Calculated properties

Os replacing Ti in antiferrodistortive STO (charge -1, spin 1/2, about C4h symmetry, nucleus: Os with 6 O at 1.99 to 2.02 Å, part of the defect and with the most spin) was studied in PBEsol on HSE06 geometries (remark: transition-metal guests' couplings missed their lab check; some of the distortion may be the host's own; the orbital term is left out, and may be large; the isotropic part lacks core polarization), where its Os-189 anisotropic HFCC b (A∥ = a + 2b) equals -62.5 MHz.

The etch reaction PdCl2(s) + 2 C2H6(g) → Pd(C2H5)2(g) + 2 HCl(g) of PdCl2(s) (Pnnm) was studied in HSE06-D3(BJ)//r2SCAN+rVV10 (remark: only r2SCAN+rVV10 has a lab check's verdict), where its ΔE_rxn per atom removed (overall reaction) equals 4.34 eV.

Within RPBE on rescaled r2SCAN geometries, a suspended (10-11)-oriented film, 0.78 nm in thickness, of niobium disilicide (P6222) (20 atomic layers, symmetric Si termination, as-cut d_12 = 0.67 Å to the subsurface Si layer) (remark: this method missed its lab check on elements' work functions; partly reconstructed from the ideal cut) is found to have a work function Φ of 4.85 eV.

Within r2SCAN-D4//rev-vdW-DF2, solid La(C11H20NO2)3 (C11H20NO2 has SMILES COCCN=C(C)C=C([O-])C(C)(C)C) (molecular crystal, space group P21/c, 4 formula units per primitive cell, hypothetical packing copied from the Gd analogue) (remark: the same calculation in rev-vdW-DF2 missed its lab check on differences between like compounds) is found to have a magnitude of the static lattice energy (vibrations neglected) of 145.6 kJ mol⁻¹, a sublimation enthalpy at 298 K from the static energy with a −2RT correction of 140.6 kJ mol⁻¹ and a D4 dispersion correction to the static sublimation energy of 110.9 kJ mol⁻¹.

The reaction La-O + H2O → La-OH + H-O of one molecule with one La-O bond in amorphous La2Hf2O7 (at the bond with the lowest transition state found) was studied in r2SCAN+rVV10 (remark: barely checked against measurements; a learned potential made the glass; probably about 0.2 eV too low, to judge by coupled cluster on molecules; the search is unsure in glasses with a metal; the attacked bond doesn't fully break), where its energy barrier relative to the most stable pre-reaction complex at the bond equals 0.08 eV.

Pd on Zn's site in zinc-blende ZnSe (F-43m) was studied in r²SCAN (remark: this charge state isn't settled), where its closest palladium–selenium distance, charge state +1 equals 2.50 angstrom and its Pd displacement from the ideal lattice site, charge state +1 equals 0.06 angstrom.

N2O* → NO* + N* on Ir(111) precovered with 7.8 CO/nm² (supercell area of 1.03 nm²) was studied in RPBE//rev-vdW-DF2 (remark: not checked against measurements; the layer rearranges into a higher form than its reference, and a lower one may exist), where its energy of reaction with all species adsorbed separately equals -0.82 eV.

Within GGA-PBEsol, perovskite-phase PbTiO3 with Zr occupying 2 of the Ti sites in 8 formula units (stress-free crystal modeled by one SQS with P4mm symmetry, pseudocubic lattice constants a ≤ b ≤ c) (remark: not checked against measurements; functionals give different forms of the perovskite cell) is found to have a cell parameter a of 3.922 angstrom, a unit-cell dimension b of 3.922 angstrom, a unit-cell dimension c of 4.274 angstrom, a formula-unit volume of 65.76 Å³ and an average cation–anion–cation bond angle between linked octahedra of 165.4 deg.